First-principles data

P2TeO6F2 (space group P-3), holes; r²SCAN with spin–orbit coupling; highest power factor normalised by the relaxation time at room temperature 7.2 ×10¹⁰ W/(m K² s); highest power factor normalised by the relaxation time at 600 K 15 ×10¹⁰ W/(m K² s); highest power factor normalised by the relaxation time at 900 K 18 ×10¹⁰ W/(m K² s)